Computed values

Nb2MoZn in P4/mmm by DFT (PBEsol) => Debye temperature from elastic constants 390.2 K
CaMgC3 in Pmn21 by Hartree-Fock => Debye temperature from elastic constants 528.0 K
Cs5AuAs2 in R-3m by DFT (PBEsol) => Debye temperature from elastic constants 109.5 K
La4Hf2TiO12 in R-3 by MACE-MPA-0 (machine-learned potential) => Debye temperature from elastic constants 437.3 K
kesterite CuAgZnSnS4 by vdW-DF-cx => Debye temperature from elastic constants 241.2 K
ordered Hg0.4Zn0.6S0.6Te0.4 in Cm by PET-OMat-S (machine-learned potential) => Debye temperature from elastic constants 207.8 K
ordered Cd0.8Hg0.2Se0.2Te0.8 in Imm2 by DFT (r2SCAN) => Debye temperature from elastic constants 157.5 K
Sr2Ca2MgAg in P-1 by PET-OMat-S (machine-learned potential) => Debye temperature from elastic constants 136.2 K
Sc3GaO in Cmcm by DFT (r2SCAN) => Debye temperature from elastic constants 535.6 K
Ca3PbGe2O8 in C2 by SevenNet-0 (machine-learned potential) => Debye temperature from elastic constants 353.8 K
La3Rh2In3 in C2/m by DFT (PBEsol) => Debye temperature from elastic constants 230.1 K
AlB2P2As in C2 by PET-MAD-S 1.6 (machine-learned potential) => Debye temperature from elastic constants 687.7 K
WPd4Au in Pmmm by DFT (PBEsol) => Debye temperature from elastic constants 324.2 K
Al2Nb2C3 in C2/m by PET-OMAD-S (machine-learned potential) => Debye temperature from elastic constants 577.2 K
IrNi5Zn6 in Cmmm by DFT (PBEsol) => Debye temperature from elastic constants 318.7 K
ordered K0.5Na0.5CaBr3 in R3 by DFT (PBEsol) => Debye temperature from elastic constants 166.7 K